Calculations on spherocobaltite (CCoO$_{3}$) with r2SCAN+U yield a specific heat capacity at constant volume c$_{V}$ (T = 298 K) of 0.643 J g⁻¹ K⁻¹.
Calculations on Cr2F5 [C2/c] with r2SCAN+U yield a specific heat capacity at constant volume c$_{V}$ (T = 298 K) of 0.716 J g⁻¹ K⁻¹.
With r2SCAN+rVV10, we obtain for AuBiK$_{2}$ [Cmcm] a specific heat capacity at constant volume c$_{V}$ (T = 298 K) of 0.203 J g⁻¹ K⁻¹.
Calculations on AgLaO$_{3}$ [Pbcm] with DFT-r2SCAN yield a specific heat capacity at constant volume c$_{V}$ (T = 298 K) of 0.345 J g⁻¹ K⁻¹.
With r2SCAN+rVV10, we obtain for Al$_{2}$MgSeTe$_{3}$ [P1] a specific heat capacity at constant volume c$_{V}$ (T = 298 K) of 0.298 J g⁻¹ K⁻¹.
Calculations on MnGaF$_{5}$·2H$_{2}$O [Imma] with r2SCAN+U yield a specific heat capacity at constant volume c$_{V}$ (T = 298 K) of 0.864 J g⁻¹ K⁻¹.
Calculations on FO$_{4}$PSn [Pnma] with DFT-r2SCAN yield a specific heat capacity at constant volume c$_{V}$ (T = 298 K) of 0.507 J g⁻¹ K⁻¹.
With r2SCAN+U, we obtain for Ca2BiMnO6 [Cmc21] a specific heat capacity at constant volume c$_{V}$ (T = 298 K) of 0.448 J g⁻¹ K⁻¹.